Computed values

Ti2IrCu in Cmcm by DFT-r2SCAN -> mean net atomic charge of Ti from Bader analysis 1.45 e, mean net atomic charge of Ir from Bader analysis -2.10 e, mean net atomic charge of Cu from Bader analysis -0.79 e
Sr2CaPd6Pt3 in R-3m by DFT-r2SCAN -> mean net atomic charge of Sr from Bader analysis 1.35 e, mean net atomic charge of Ca from Bader analysis 1.48 e, mean net atomic charge of Pd from Bader analysis -0.37 e, mean net atomic charge of Pt from Bader analysis -0.65 e
ZrMnNi4 in F-43m by DFT-r2SCAN -> mean net atomic charge of Zr from Bader analysis 1.60 e, mean net atomic charge of Mn from Bader analysis 0.53 e, mean net atomic charge of Ni from Bader analysis -0.53 e
Zr6VIr5 in Cmmm by DFT-r2SCAN -> mean net atomic charge of Zr from Bader analysis 1.56 e, mean net atomic charge of V from Bader analysis -0.01 e, mean net atomic charge of Ir from Bader analysis -1.88 e
Li2In(HPO4)(PO4) in P21 by DFT-r2SCAN -> mean net atomic charge of Li from Bader analysis 0.91 e, mean net atomic charge of In from Bader analysis 2.13 e, mean net atomic charge of H from Bader analysis 0.69 e, mean net atomic charge of P from Bader analysis 3.89 e, mean net atomic charge of O from Bader analysis -1.55 e
ordered AgTe0.5SeS0.5 in Cmc21 by r²SCAN+rVV10 -> mean net atomic charge of Ag from Bader analysis 0.36 e, mean net atomic charge of Te from Bader analysis 0.89 e, mean net atomic charge of Se from Bader analysis -0.46 e, mean net atomic charge of S from Bader analysis -0.68 e
Y2Pd2In3 in C2/m by DFT-r2SCAN -> mean net atomic charge of Y from Bader analysis 1.65 e, mean net atomic charge of Pd from Bader analysis -1.30 e, mean net atomic charge of In from Bader analysis -0.23 e
Y6SbP2Se3 in C2/m by DFT-r2SCAN -> mean net atomic charge of Y from Bader analysis 1.76 e, mean net atomic charge of Sb from Bader analysis -1.79 e, mean net atomic charge of P from Bader analysis -2.10 e, mean net atomic charge of Se from Bader analysis -1.53 e
Ba2NiPt3Sb4 in P-4m2 by DFT-r2SCAN -> mean net atomic charge of Ba from Bader analysis 1.30 e, mean net atomic charge of Ni from Bader analysis -0.14 e, mean net atomic charge of Pt from Bader analysis -1.05 e, mean net atomic charge of Sb from Bader analysis 0.17 e
Sr2ZnSi3 in Fmmm by DFT-r2SCAN -> mean net atomic charge of Sr from Bader analysis 1.34 e, mean net atomic charge of Zn from Bader analysis -0.32 e, mean net atomic charge of Si from Bader analysis -0.78 e
V2FeRu3 in P4/mmm by DFT-r2SCAN -> mean net atomic charge of V from Bader analysis 1.15 e, mean net atomic charge of Fe from Bader analysis 0.50 e, mean net atomic charge of Ru from Bader analysis -0.93 e
Ag8BiTe6 in R-3 by r²SCAN+rVV10 -> mean net atomic charge of Ag from Bader analysis 0.12 e, mean net atomic charge of Bi from Bader analysis 0.81 e, mean net atomic charge of Te from Bader analysis -0.30 e
CsRbAs2P in Fmmm by r²SCAN+rVV10 -> mean net atomic charge of Cs from Bader analysis 0.76 e, mean net atomic charge of Rb from Bader analysis 0.76 e, mean net atomic charge of As from Bader analysis -0.44 e, mean net atomic charge of P from Bader analysis -0.64 e
CaRhCu in Imma by DFT-r2SCAN -> mean net atomic charge of Ca from Bader analysis 1.31 e, mean net atomic charge of Rh from Bader analysis -0.99 e, mean net atomic charge of Cu from Bader analysis -0.32 e
Er2YbS4 in Pnma by DFT-r2SCAN -> mean net atomic charge of Er from Bader analysis 1.95 e, mean net atomic charge of Yb from Bader analysis 1.61 e, mean net atomic charge of S from Bader analysis -1.38 e
C13H7ClF3NO2S in P-1 by r²SCAN+rVV10 -> mean net atomic charge of C from Bader analysis 0.15 e, mean net atomic charge of H from Bader analysis 0.10 e, mean net atomic charge of O from Bader analysis -0.49 e, mean net atomic charge of N from Bader analysis 0.33 e, mean net atomic charge of S from Bader analysis 0.27 e, mean net atomic charge of Cl from Bader analysis -0.23 e